La$_2$Co [R$\bar{3}$m] by WC → density of states within about 0.4 eV of the Fermi level 0.957 states/eV per atom
NbMo$_3$Se$_8$ [P$\bar{6}$m2], neutral selenium vacancy (VSe) (site 4 of 4), 36 atoms/cell by GFN1-xTB (tight binding) (remark: doubtful: it relaxed to a cell whose proportions differ from the given one's by over 8%) → density of states within about 0.4 eV of the Fermi level 0.360 states/eV per atom
CaCu6O8 [Fm-3m], Cl substituting for O, 1 in 32 by PBEsol+U → density of states within about 0.4 eV of the Fermi level 0.439 states/eV per atom
TaCuGa$_2$ [P4/mmm], niobium replacing tantalum (NbTa), 1 out of 8 by HSE06 hybrid DFT → density of states within about 0.4 eV of the Fermi level 0.169 states/eV per atom
SrPd4Si2 [P42/mnm], neutral Pd interstitial, 28-atom cell by rVV10 → density of states within about 0.4 eV of the Fermi level 0.395 states/eV per atom
CaLa$_2$Ir [R3m] by HSE06 hybrid DFT → density of states within about 0.4 eV of the Fermi level 0.780 states/eV per atom
Fe$_6$InGaB [P$\bar{6}$] by HISS → density of states within about 0.4 eV of the Fermi level 0.194 states/eV per atom, spin polarisation near the Fermi level -23.55 %, largest spin moment on one atom 2.987 μB
Ti3FeN [Cmcm] by SOGGA → density of states within about 0.4 eV of the Fermi level 0.771 states/eV per atom
TaW3MoN5 [P3m1], neutral Mo-on-W antisite (site 1 of 3), 40-atom cell by DFT (PBEsol) → density of states within about 0.4 eV of the Fermi level 0.454 states/eV per atom
PdAuNiSn$_2$ [P3m1], bismuth replacing tin (BiSn) (next to 3 Ni and 3 Pd), 1 out of 12 by HSE06 hybrid DFT → density of states within about 0.4 eV of the Fermi level 0.270 states/eV per atom
Hf2TaS2Se4 [P3m1], neutral Se-on-S antisite (next to 3 Ta), 36-atom cell by mBEEF → density of states within about 0.4 eV of the Fermi level 0.261 states/eV per atom
Mg$_{11}$YCu [C2/m], neutral copper-on-magnesium antisite defect (CuMg) (next to 1 Cu, 12 Mg and 1 Y), 52 atoms/cell by r2SCAN meta-GGA → density of states within about 0.4 eV of the Fermi level 0.466 states/eV per atom
Ta$_3$InB$_2$ [P6$_3$/mmc] by HSE06 hybrid DFT → density of states within about 0.4 eV of the Fermi level 0.228 states/eV per atom
Ba$_2$Ca$_7$ [P$\bar{3}$1m] by rSCAN → density of states within about 0.4 eV of the Fermi level 1.231 states/eV per atom
Au$_4$Ag$_3$Bi [Pmma] by mBEEF (remark: doubtful) → density of states within about 0.4 eV of the Fermi level 0.266 states/eV per atom
Si$_4$GeSn$_3$ [Pmm2], gallium replacing silicon (GaSi) (site 3 of 3), 1 out of 16 by DFT-LDA → density of states within about 0.4 eV of the Fermi level 0.172 states/eV per atom
AgCu$_2$Al$_4$ [I4mm] by r2SCAN+rVV10 → density of states within about 0.4 eV of the Fermi level 0.331 states/eV per atom
V$_3$Pt$_4$Ni [Pmmm] by DFT (PBEsol) → density of states within about 0.4 eV of the Fermi level 1.021 states/eV per atom
delta′-NbN, barium replacing niobium (BaNb), 1 out of 24 by r2SCAN meta-GGA → density of states within about 0.4 eV of the Fermi level 0.238 states/eV per atom
Ba$_2$Pt$_3$PdZn$_4$ [P$\bar{4}$m2], neutral zinc vacancy (VZn) (site 1 of 3), 30 atoms/cell by DFT (PBEsol) → density of states within about 0.4 eV of the Fermi level 0.299 states/eV per atom
Zr6PtSb2 [P31m], As substituting for Sb, 1 in 12 by r2SCAN+SOC → density of states within about 0.4 eV of the Fermi level 0.660 states/eV per atom
YFe$_2$GeP [I4mm], neutral yttrium vacancy (VY), 25 atoms/cell by DFT (PBEsol) (remark: doubtful: the average over energy may be far from the value at the Fermi level itself, and can even change the other way) → density of states within about 0.4 eV of the Fermi level 0.790 states/eV per atom
HfWSi [Pnma] by v2-sregTM → density of states within about 0.4 eV of the Fermi level 0.391 states/eV per atom
ScHfPt$_4$Si$_2$ [Amm2] by r2SCAN meta-GGA → density of states within about 0.4 eV of the Fermi level 0.306 states/eV per atom
Sr2MgAu4Ge3 [C222], In substituting for Ge (4-fold site), 1 in 9 by r2SCAN+D3(BJ) → density of states within about 0.4 eV of the Fermi level 0.412 states/eV per atom
Ag$_3$AsO$_4$ [P$\bar{4}$3n], sodium replacing arsenic (NaAs), 1 out of 4 by HISS → density of states within about 0.4 eV of the Fermi level 0.314 states/eV per atom
Co$_2$AgAl [P$\bar{6}$m2], lead replacing silver (PbAg), 1 out of 9 by DFT (PBEsol) → density of states within about 0.4 eV of the Fermi level 1.130 states/eV per atom, spin polarisation near the Fermi level -44.62 %, largest spin moment on one atom 0.998 μB
CrRh$_2$Pt [P4/mmm] by r2SCAN meta-GGA → density of states within about 0.4 eV of the Fermi level 1.056 states/eV per atom, spin polarisation near the Fermi level 32.80 %, largest spin moment on one atom 2.850 μB
Ag$_2$CuSbTe$_4$ [I$\bar{4}$2m] by AM05 → density of states within about 0.4 eV of the Fermi level 0.477 states/eV per atom
TiO [P$\bar{6}$2m], lithium replacing titanium (LiTi) (3-fold site), 1 out of 18 by DFT (PBEsol) → density of states within about 0.4 eV of the Fermi level 0.237 states/eV per atom
Mo$_4$AsP$_7$ [P1] by r2SCAN meta-GGA → density of states within about 0.4 eV of the Fermi level 0.167 states/eV per atom, energy of mixing from MoP2 and MoAs2 in the Cmc21 structure -0.130 meV/atom
Ta$_8$VN$_9$ [R3m], two dopants in close proximity by DFT (PBEsol) → density of states within about 0.4 eV of the Fermi level 0.088 states/eV per atom